DFT results

C$_{22}$H$_{46}$N$_6$S$_2$ (space group P$\bar{1}$, no. 2); r²SCAN+rVV10; ratio of bulk modulus to shear modulus: 2.69; longitudinal sound velocity: 3.91 km s⁻¹; transverse speed of sound: 1.95 km s⁻¹; average sound velocity: 2.19 km s⁻¹; Debye temperature θ$_D$: 325 K; minimum lattice thermal conductivity: 1.1 W/m·K
Ca2Ni7GaP3 (space group I-4m2); r2SCAN; free-carrier plasma energy without interband screening: 3.57 eV; lowest of the three principal unscreened plasma energies: 1.04 eV; lowest plasmon energy: 17.06 eV; plasmonic figure of merit −ε′/ε″ at 633 nm: 0.28; solar absorptivity of the opaque material: 43 %; T$_{vis}$ of a 10 nm film: 31 %
natrochalcite-type NaCo2Mo2O10H3; r²SCAN+U; H 1s orbital occupancy per atom: 0.3; barycentre of the filled part of the H 1s band referenced to the valence band edge E$_v$: -7.03 eV
Ca$_2$RhPdSn$_4$ (space group Amm2, no. 38); r2SCAN; Sn 5p orbital occupancy per atom: 3.0; occupied Sn 5p band center relative to the Fermi level: -3.06 eV
Ni3Pt4Sb (space group I4/mmm); r2SCAN; heat of formation: -0.15 eV/atom
YIn(BO3)2 (space group R-3); r²SCAN shifted to the HSE06 gap; real part of the refractive index at 589 nm with the electric field perpendicular to c: 1.81; real part of the refractive index for E ∥ c at 589 nm: 1.74
RhPt12Sb3 (space group P4/mmm); r2SCAN; Rh 4d orbital occupancy per atom: 8.2; occupied Rh 4d band center relative to the Fermi level: -2.23 eV; Pt 5d orbital occupancy per atom: 9.0; occupied Pt 5d band center relative to the Fermi level: -3.51 eV; Sb 5s orbital occupancy per atom: 1.7; occupied Sb 5s band center relative to the Fermi level: -10.39 eV
Pd5CuIn2 (space group Pbam); r2SCAN; Im ε$_{inter}$ at ħω = 0.5 eV: 37; Im ε$_{inter}$ at ħω = 0.75 eV: 32; Im ε$_{inter}$ at ħω = 1 eV: 33; Im ε$_{inter}$ at ħω = 1.25 eV: 42; Im ε$_{inter}$ at ħω = 1.5 eV: 39; Im ε$_{inter}$ at ħω = 2 eV: 21
Ba3Si6O9N4 (space group P3); HSE06; calculated minimum direct energy gap: 6.33 eV; calculated E$_{gap}$ with SO coupling: 6.05 eV
Ag$_3$AmSe$_3$ (space group R$\bar{3}$, no. 148); r2SCAN; net magnetization: 0.41 T; Fermi-level spin polarization: 100 %
AgGaSe2 (space group P-4m2); r²SCAN+rVV10; barycentre of the filled part of the Se 4p band referenced to the valence band edge E$_v$: -3.22 eV
Rb$_2$Pd$_3$Se$_4$ (space group Fddd, no. 70); r²SCAN+rVV10; conduction-band effective mass along c: 0.77 m0; electron mass parallel to the b-axis: 0.80 m0; effective mass of electrons along the crystallographic a axis: 1.3 m0
Sc2Co3Zn (space group P63/mmc); r2SCAN; minimum Co–Co interatomic distance: 2.39 Å; shortest Co–Zn distance: 2.53 Å; shortest Sc–Co distance: 2.87 Å
ordered Mg$_{0.25}$Cd$_{0.25}$Zn$_{0.5}$Se (space group I$\bar{4}$2m, no. 121); HSE06; calculated minimum direct energy gap: 2.44 eV; calculated E$_{gap}$ with SO coupling: 2.30 eV; calculated direct band gap with SOC: 2.30 eV
Ba2Zn3Ga4Ge (space group P-4m2); r2SCAN; Bader volume averaged over Ba sites: 26.0 Å3; Bader volume averaged over Zn sites: 19.3 Å3; Bader volume averaged over Ga sites: 21.6 Å3; Bader volume averaged over Ge sites: 23.7 Å3
Zr$_2$Pd$_9$Sn (space group P4/mmm, no. 123); r2SCAN; Sn 5p orbital occupancy per atom: 2.5; occupied Sn 5p band center relative to the Fermi level: -4.48 eV
KSbTeO$_6$ (space group P312, no. 149); r²SCAN shifted to the HSE06 gap; real part of the refractive index at 589 nm with the electric field perpendicular to c: 1.77; real part of the refractive index for E ∥ c at 589 nm: 1.70
USbTe (space group P4/nmm, no. 129); r²SCAN+rVV10; real permittivity ε′ at 633 nm: 5.7; Im(ε) at 633 nm: 5.5
La$_2$Rh$_4$Ga$_3$Ge (space group P$\bar{4}$m2, no. 115); r2SCAN; Im ε$_{inter}$ at ħω = 3 eV: 13; Im ε$_{inter}$ at ħω = 5 eV: 6.2
Ca$_3$Pa$_2$ZrN$_6$ (space group C2/m, no. 12); r2SCAN; free-carrier plasma energy without interband screening: 2.64 eV; lowest of the three principal unscreened plasma energies: 2.06 eV; lowest plasmon energy: 1.64 eV; above-plasmon transparency window width: 0.00 eV; solar absorptivity of the opaque material: 69 %; T$_{vis}$ of a 10 nm film: 70 %
SrRhPF (space group P4/nmm, no. 129); r2SCAN; Drude plasma energy ħΩ_p: 3.46 eV; rms Fermi velocity ⟨v_F²⟩^(1/2): 5.17 ×10⁵ m/s; ρ·λ: 22.1 ×10⁻¹⁶ Ω m²; lowest free-carrier plasma energy: 0.12 eV; ω$_p$,max: 4.23 eV; ρλ along the most favorable axis: 14.7 ×10⁻¹⁶ Ω m²
PdPaBr$_6$ (space group C2/m, no. 12); r²SCAN+rVV10; total magnetic moment per atom: 0.00 μB/atom
Nb$_6$CP$_2$ (space group P2$_1$/c, no. 14); r2SCAN; Bader volume averaged over Nb sites: 15.3 Å3; Bader volume averaged over C sites: 10.8 Å3; Bader volume averaged over P sites: 17.9 Å3
Co$_{12}$Pt$_{17}$ (space group I$\bar{4}$3m, no. 217); r2SCAN; second-order elastic constant C$_{11}$: 366 GPa; second-order elastic constant C$_{12}$: 173 GPa; second-order elastic constant C$_{44}$: 40.2 GPa